An O atom (bonded to 2 In and 1 Ga at 1.81 to 2.29 Å) in amorphous InGaZnO4 (defect-free, quenched sample 3) was studied in HSE06 on r²SCAN geometries (remark: such values missed their lab check; a learned potential made the glass), where its quadrupole coupling C_Q of ¹⁷O equals 4.48 MHz. An O atom (bonded to 2 In and 2 Zn; 3.81 Å from the defect) at an O vacancy holding two H (charge +2; as one H on metal and a hydroxyl; the missing O was bonded to 2 In and 2 Zn; nearest metals Zn at 1.8 Å, Zn at 2.3 Å, In at 2.5 Å, In at 2.6 Å and Zn at 2.8 Å) in indium zinc oxide (amorphous, 1 In per 3 Zn) was studied in HSE06 on r²SCAN geometries (remark: such values missed their lab check; a learned potential made the glass), where its quadrupole coupling C_Q of ¹⁷O equals 2.15 MHz. An O atom (bonded to 1 Ga and 3 Zn at 1.87 to 2.14 Å) in amorphous In-Ga-Zn-O (In:Ga:Zn = 1:3:6) (pristine structure from quench run 2) was studied in HSE06 on r²SCAN geometries (remark: such values missed their lab check; a learned potential made the glass), where its quadrupole coupling C_Q of ¹⁷O equals 2.33 MHz. An O atom (bonded to 4 Zn at 1.93 to 1.99 Å) in indium zinc oxide (amorphous, 1 In per 5 Zn) (pristine structure from quench run 2) was studied in HSE06 on r²SCAN geometries (remark: such values missed their lab check; a learned potential made the glass), where its quadrupole coupling C_Q of ¹⁷O equals 1.62 MHz. An O atom (bonded to 1 Ga and 3 Zn at 1.83 to 2.32 Å) in gallium zinc oxide (amorphous, 5 Ga per 1 Zn) (pristine structure from quench run 1) was studied in LAK on r²SCAN geometries (remark: such values missed their lab check; a learned potential made the glass; the sign means little, as η is near 1), where its quadrupole coupling C_Q of ¹⁷O equals 3.51 MHz. Within r2SCAN, an O atom (bonded to 1 In, 1 Ga and 1 Zn; 3.25 Å from the defect) at interstitial H (charge +1; as a hydroxyl; nearest metals Ga at 2.5 Å, Zn at 2.7 Å, In at 2.8 Å, Ga at 3.4 Å and Ga at 3.4 Å) in amorphous In-Ga-Zn-O (In:Ga:Zn = 1:3:2) (remark: such values missed their lab check; a learned potential made the glass) is found to have a quadrupole coupling C_Q of ¹⁷O of 5.31 MHz and a field-gradient asymmetry η of 0.52. An O atom (bonded to 1 In and 3 Zn at 1.88 to 2.31 Å) in amorphous In-Ga-Zn-O (In:Ga:Zn = 2:1:3) (pristine structure from quench run 1) was studied in r2SCAN (remark: such values missed their lab check; a learned potential made the glass), where its quadrupole coupling C_Q of ¹⁷O equals -3.31 MHz and its field-gradient asymmetry η equals 0.70. Within r2SCAN, an O atom (bonded to 3 In; to 2 In and 1 Zn without the defect; 2.41 Å from the defect) at an O vacancy (charge +2; the missing O was bonded to 4 In; nearest metals In at 2.0 Å, In at 2.3 Å, In at 2.4 Å, In at 2.4 Å and Ga at 3.3 Å) in amorphous In-Ga-Zn-O (In:Ga:Zn = 3:1:2) (remark: such values missed their lab check; a learned potential made the glass; includes a lasting rearrangement of the glass) is found to have a quadrupole coupling C_Q of ¹⁷O of 5.80 MHz and a field-gradient asymmetry η of 0.43. Within HSE06 on r²SCAN geometries, an O atom (bonded to 2 In and 1 Ga at 1.80 to 2.14 Å) in amorphous In-Ga-Zn oxide (In:Ga:Zn = 2:1:1) (defect-free, quenched sample 2) (remark: such values missed their lab check; a learned potential made the glass) is found to have a quadrupole coupling C_Q of ¹⁷O of 5.00 MHz. Within LAK on r²SCAN geometries, an O atom (bonded to 3 In and 1 Zn; 3.54 Å from the defect) at interstitial H (charge +1; as a hydroxyl; nearest metals In at 2.5 Å, In at 2.7 Å, Ga at 2.7 Å, In at 2.8 Å and In at 2.9 Å) in amorphous In-Ga-Zn oxide (In:Ga:Zn = 10:1:1) (remark: such values missed their lab check; a learned potential made the glass; includes a lasting rearrangement of the glass) is found to have a quadrupole coupling C_Q of ¹⁷O of -2.17 MHz. An O atom (neighbours Ga at 1.82 Å (which has 4 O), Zn at 2.04 Å (3 O), In at 2.10 Å (5 O); 2.38 Å from the defect) at an O vacancy (charge +2; the missing O was bonded to 2 In, 1 Ga and 1 Zn; nearest metals Zn at 1.8 Å, Ga at 2.5 Å, In at 2.6 Å, In at 2.7 Å and Zn at 3.5 Å) in amorphous In-Ga-Zn oxide (In:Ga:Zn = 4:2:3) was studied in r2SCAN (remark: such values missed their lab check; a learned potential made the glass; the structure isn't a minimum in HSE06), where its quadrupole coupling C_Q of ¹⁷O equals 4.47 MHz and its field-gradient asymmetry η equals 0.15. Within r2SCAN, an O atom (neighbours In at 2.05 Å (which has 5 O), In at 2.09 Å (5 O), In at 2.18 Å (6 O); 2.54 Å from the defect) at an O vacancy (charge 0; the missing O was bonded to 4 In; nearest metals In at 1.9 Å, In at 2.1 Å, In at 2.2 Å, In at 2.4 Å and Zn at 3.5 Å) in indium zinc oxide (amorphous, 1 In per 1 Zn) (remark: such values missed their lab check; a learned potential made the glass; it may ionize in a larger cell) is found to have a quadrupole coupling C_Q of ¹⁷O of -3.59 MHz and a field-gradient asymmetry η of 0.42.